- cerium-doped ZrO2 in the polar Pca2_1 phase, Ce on 3.12% of cation sites, cell relaxed to zero stress, single Zr31CeO64 SQS, lowest-energy polarization inversion path found with no imposed uniformity, 32 f.u.: DFT (LDA) (remark: not checked against measurements) transition-state energy for polarization switching, relative to the initial polar state 30.2 meV per formula unit
- wurtzite-structure GaN with 25% of its cation sites occupied by Sc, (0001)-oriented film at +2% epitaxial strain, biaxial, one Ga36Sc12N48 special quasirandom structure, uniform switching through the hexagonal layered (h-BN-type) phase: DFT (r2SCAN) (remark: not checked against measurements) transition-state energy for polarization switching, relative to the initial polar state 288.3 meV per formula unit, energy of the switched state referenced to the as-built state, dopants staying on the same sites 2.5 meV per formula unit
- wurtzite-structure Al0.75Sc0.25N with 8.33% of its cation sites occupied by Y, (0001) film, equibiaxial strain -1%, one SQS realization (Al32Sc12Y4N48), lowest unconstrained path found for polarization switching in 48 f.u.: DFT (r2SCAN) (remark: not checked against measurements) transition-state energy for polarization switching, relative to the initial polar state 63.0 meV per formula unit
- wurtzite Al0.75Sc0.25N with Y on 4.17% of the cation sites, stress-free, one quasi-random Al34Sc12Y2N48 cell, lowest unconstrained path found for polarization reversal in 48 formula units: DFT (PBEsol) (remark: not checked against measurements) transition-state energy for polarization switching, relative to the initial polar state 67.1 meV per formula unit
- polar Pca2₁ ZrO2 containing Lu on 12.5% of cation sites together with compensating O-site vacancies on 3.12% of O sites, cell relaxed to zero stress, single Zr28Lu4O62 SQS, lowest-energy polarization inversion path found with no imposed uniformity, 32 f.u.: r²SCAN+rVV10 (remark: not checked against measurements) transition-state energy for polarization switching, relative to the initial polar state 5.5 meV per formula unit
- ZrO2:(Y,Ta) in the polar Pca2₁ phase, on 3.12% and 3.12% of cation sites respectively, cell relaxed to zero stress, single Zr30YTaO64 SQS, lowest-energy polarization inversion path found with no imposed uniformity, 32 f.u.: HSE06 on r²SCAN+rVV10 geometries (remark: not checked against measurements) transition-state energy for polarization switching, relative to the initial polar state 33.3 meV per formula unit
- cerium-doped ZrO2 in the polar Pca2_1 phase, Ce on 6.25% of cation sites, (001) film, +1% biaxial strain, Zr30Ce2O64 SQS cell, homogeneous polarization switching via the tetragonal phase: DFT (PBEsol) (remark: not checked against measurements) transition-state energy for polarization switching, relative to the initial polar state 34.2 meV per formula unit, energy of the switched state referenced to the as-built state, dopants staying on the same sites 2.4 meV per formula unit, half the switched polarization along c 48.0 μC cm⁻²
- wurtzite GaN with In on 25% of the cation sites, stress-free, one quasi-random Ga36In12N48 cell, uniform polarization reversal through the layered hexagonal structure: DFT (LDA) (remark: not checked against measurements) transition-state energy for polarization switching, relative to the initial polar state 440.3 meV per formula unit, energy of the switched state referenced to the as-built state, dopants staying on the same sites 0.6 meV per formula unit, half the switched polarization along c 128.7 μC cm⁻²
- wurtzite Al0.67Sc0.33N co-doped with Zn (4.17% of cation sites) and Ti (4.17% of cation sites), fully relaxed, one Al28Sc16Ti2Zn2N48 SQS, uniform switching through the layered hexagonal (P6_3/mmc) structure: DFT (r2SCAN) (remark: not checked against measurements; probably an upper bound) transition-state energy for polarization switching, relative to the initial polar state 68.4 meV per formula unit
- polar orthorhombic Hf0.5Zr0.5O2 whose cation sites are 12.5% Y and 6.25% Ce, with 3.12% of the O sites vacant to compensate, cell relaxed to zero stress, single Hf13Zr13Y4Ce2O62 SQS, lowest-energy polarization inversion path found with no imposed uniformity, 32 f.u.: HSE06 on r²SCAN+rVV10 geometries (remark: not checked against measurements; the polar phase is strongly distorted; a more distorted form of the stress-free polar phase is lower) transition-state energy for polarization switching, relative to the initial polar state 84.7 meV per formula unit
- polar Pca2₁ ZrO2 containing Mg on 9.38% of cation sites together with compensating O-site vacancies on 4.69% of O sites, cell relaxed to zero stress, single Zr29Mg3O61 SQS, lowest-energy polarization inversion path found with no imposed uniformity, 32 f.u.: r²SCAN+rVV10 (remark: not checked against measurements; a more distorted form of the stress-free polar phase is lower; its saddle is one of uniform reversal) transition-state energy for polarization switching, relative to the initial polar state 14.3 meV per formula unit
- titanium-doped ZrO2 in the polar Pca2_1 phase, Ti on 18.8% of cation sites, zero stress, single Zr26Ti6O64 SQS, homogeneous polarization switching via the tetragonal phase: HSE06 on r²SCAN+rVV10 geometries (remark: not checked against measurements) transition-state energy for polarization switching, relative to the initial polar state 26.4 meV per formula unit
- orthorhombic Pca2₁ HfO2, +1% biaxially strained (111) film, homogeneous polarization reversal by polar/spacer layer interchange: DFT (LDA) (remark: not checked against measurements) transition-state energy for polarization switching, relative to the initial polar state 115.8 meV per formula unit, half the switched polarization along c 54.6 μC cm⁻²
- wurtzite-structure Al0.67Sc0.33N with 16.7% of its cation sites occupied by B, (0001)-oriented film at -3% epitaxial strain, biaxial, one Al24Sc16B8N48 special quasirandom structure, uniform switching through the hexagonal layered (h-BN-type) phase: DFT (PBEsol) (remark: not checked against measurements) transition-state energy for polarization switching, relative to the initial polar state 270.5 meV per formula unit, energy of the switched state referenced to the as-built state, dopants staying on the same sites 15.4 meV per formula unit
- wurtzite-structure AlN with 16.7% of its cation sites occupied by Y, fully relaxed, one Al40Y8N48 SQS, uniform switching through the layered hexagonal (P6_3/mmc) structure: HSE06 on r²SCAN+rVV10 geometries (remark: not checked against measurements) transition-state energy for polarization switching, relative to the initial polar state 230.1 meV per formula unit
- orthorhombic Pca2₁ ZrO2, 0% biaxially strained (111) film, homogeneous polarization reversal by polar/spacer layer interchange: DFT (LDA) (remark: not checked against measurements) transition-state energy for polarization switching, relative to the initial polar state 39.8 meV per formula unit, half the switched polarization along c 56.4 μC cm⁻²